Simulation summary

Task: estimate the DFT-LDA result for HfWZn$_{4}$ in F$\bar{4}$3m (remark: doubtful: the average over energy may be far from the value at the Fermi level itself, and can even change the other way).
Answer: density of states within about 0.4 eV of the Fermi energy 0.652 states/eV per atom

Q: What does r2SCAN-L give for Ag substituting for Cu in LuCu6O8 in Fm-3m (16.7% Ag)?
A: The density of states within about 0.4 eV of the Fermi energy is 0.453 states/eV per atom.

Q: What does GGA-PBEsol give for CaLa$_{3}$Se$_{4}$ in Pm$\bar{3}$m?
A: The density of states within about 0.4 eV of the Fermi energy is 0.523 states/eV per atom.

Task: estimate the DFT-LDA result for neutral antisite tellurium on the indium sublattice (site 1 of 2) in NiIn$_{2}$Te$_{4}$ in I$\bar{4}$ (supercell size: 35 atoms).
Answer: density of states within about 0.4 eV of the Fermi energy 0.705 states/eV per atom

Task: estimate the r²SCAN result for a neutral cobalt-site vacancy in CaCo$_{3}$B$_{2}$ in P6/mmm (supercell size: 36 atoms).
Answer: density of states within about 0.4 eV of the Fermi energy 0.401 states/eV per atom

Q: What does mBEEF give for a neutral native sulfur interstitial in ordered SnS$_{1.25}$Te$_{0.75}$ in P3m1 (supercell size: 36 atoms)?
A: The density of states within about 0.4 eV of the Fermi energy is 0.223 states/eV per atom.

Q: What does HISS give for the neutral oxygen interstitial in Pt$_{9}$CuSn$_{2}$ in P4/mmm (supercell size: 24 atoms)?
A: The density of states within about 0.4 eV of the Fermi energy is 0.435 states/eV per atom.

Q: What does BEEF-vdW give for a substitutional niobium impurity at the tantalum site (site 3 of 5) in Ta$_{5}$W$_{2}$CN$_{6}$ in P3m1 (dopant: Nb, 20%)?
A: The density of states within about 0.4 eV of the Fermi energy is 0.307 states/eV per atom.

Task: estimate the HSE result for a neutral antimony-site vacancy in AgSbSe$_{3}$ in C2/m (supercell size: 30 atoms).
Answer: density of states within about 0.4 eV of the Fermi energy 0.323 states/eV per atom

Q: What does r²SCAN give for a substitutional iridium impurity at the platinum site in PtAl$_{8}$ in I4/mmm (1 of 8 replaced)?
A: The density of states within about 0.4 eV of the Fermi energy is 0.378 states/eV per atom.

Q: What does HSE03 give for Ni10InSn5 in Immm?
A: The density of states within about 0.4 eV of the Fermi energy is 0.394 states/eV per atom.

Q: What does MS-B86bl give for PdAu4In2 in Cmmm?
A: The density of states within about 0.4 eV of the Fermi energy is 0.369 states/eV per atom.

Task: estimate the HSE result for a neutral Pt-on-Pd antisite (site 3 of 7) in PtPd14Cu in Amm2 (48-atom cell).
Answer: density of states within about 0.4 eV of the Fermi energy 1.172 states/eV per atom

Q: What does GGA-PBEsol give for a neutral niobium-site vacancy (site 4 of 7) in ordered Ta$_{0.0625}$Nb$_{0.9375}$ in Cmmm (supercell size: 32 atoms)?
A: The density of states within about 0.4 eV of the Fermi energy is 1.339 states/eV per atom.

Q: What does SCAN+rVV10 give for Sr$_{2}$Au$_{2}$Sn in C2/m?
A: The density of states within about 0.4 eV of the Fermi energy is 0.308 states/eV per atom.

Task: estimate the vdW-DF2 result for a neutral zirconium-site vacancy (site 3 of 4) in HfZr$_{5}$N$_{3}$ in Cmmm (supercell size: 36 atoms).
Answer: density of states within about 0.4 eV of the Fermi energy 0.591 states/eV per atom

Q: What does r2SCAN+rVV10+SOC give for Cd$_{3}$Sn$_{2}$PbAs$_{3}$Sb$_{3}$ in Cm?
A: The density of states within about 0.4 eV of the Fermi energy is 0.118 states/eV per atom.

Task: estimate the HSE result for a substitutional aluminum impurity at the zinc site in CaZnGe in P6$_{3}$/mmc (1 of 8 replaced).
Answer: density of states within about 0.4 eV of the Fermi energy 0.253 states/eV per atom

Task: estimate the r²SCAN result for Y$_{5}$Bi$_{4}$S in I4/m.
Answer: density of states within about 0.4 eV of the Fermi energy 0.256 states/eV per atom

Q: What does HSE12 give for a neutral cobalt-site vacancy in Co$_{3}$Sn$_{7}$ in Im$\bar{3}$m (supercell size: 40 atoms)?
A: The density of states within about 0.4 eV of the Fermi energy is 0.323 states/eV per atom.

Q: What does DFT-LDA give for a substitutional cadmium impurity at the titanium site in CaTi$_{2}$O$_{4}$ in Cmcm (1 of 12 replaced)?
A: The density of states within about 0.4 eV of the Fermi energy is 0.416 states/eV per atom.

Q: What does r2SCAN+rVV10 give for Fe$_{3}$PtPdNi$_{3}$ in P4mm?
A: The density of states within about 0.4 eV of the Fermi energy is 0.722 states/eV per atom, the spin polarization P close to the Fermi level is -61.37 % and the largest local magnetic moment (spin contribution) is 3.251 μB.

Q: What does GAM give for a neutral C interstitial in Sc3Ga in Pm-3m (32-atom cell)?
A: The density of states within about 0.4 eV of the Fermi energy is 1.179 states/eV per atom.

Q: What does vdW-DF-cx give for a neutral Sn vacancy (site 1 of 3) in La2Pt3IrSn4 in C222 (30-atom cell)?
A: The density of states within about 0.4 eV of the Fermi energy is 0.650 states/eV per atom.

Q: What does HSEsol give for a neutral Cu-on-Ni antisite (6-fold site) in CuCo3Ni2S8 in R3m (28-atom cell)?
A: The density of states within about 0.4 eV of the Fermi energy is 0.321 states/eV per atom.

Task: estimate the GGA-PBEsol result for Ba$_{2}$Nb$_{13}$AgO$_{18}$ in Fmm2.
Answer: density of states within about 0.4 eV of the Fermi energy 0.325 states/eV per atom

Task: estimate the HSE result for a substitutional lead impurity at the silver site in Ag$_{2}$InSnTe$_{4}$ in I$\bar{4}$2m (1 of 8 replaced).
Answer: density of states within about 0.4 eV of the Fermi energy 0.250 states/eV per atom

Q: What does vdW-DF2 give for a neutral silicon-site vacancy (site 4 of 7) in PdNi$_{7}$GeSi$_{7}$ in Pm (supercell size: 32 atoms)?
A: The density of states within about 0.4 eV of the Fermi energy is 0.316 states/eV per atom.

Q: What does r2SCAN+rVV10 give for calcium-intercalated graphite (CaC$_{6}$)?
A: The density of states within about 0.4 eV of the Fermi energy is 0.185 states/eV per atom.

Q: What does r²SCAN give for ScNi2 in Fd-3m (remark: doubtful: the average over energy may be far from the value at the Fermi level itself, and can even change the other way)?
A: The density of states within about 0.4 eV of the Fermi energy is 0.766 states/eV per atom.

Q: What does r2SCAN+D3(BJ) give for MgTi$_{2}$O$_{4}$ in R3m?
A: The density of states within about 0.4 eV of the Fermi energy is 0.409 states/eV per atom.

Q: What does r²SCAN give for a substitutional lanthanum impurity at the strontium site in SrZn$_{2}$Al$_{6}$ in P4/mmm (1 of 4 replaced) (remark: doubtful)?
A: The density of states within about 0.4 eV of the Fermi energy is 0.391 states/eV per atom.